r2SCAN+rVV10 predicts that PtRhCu6 [P4/mmm, tetragonal] has a volume of 12.2 Å³/atom.

rSCAN predicts that RuPt [P4/mmm, tetragonal] has a density of states within about 0.2 eV of the Fermi level of 1.343 states/eV per atom and a mean Fermi velocity of 5.065 10⁵ m/s.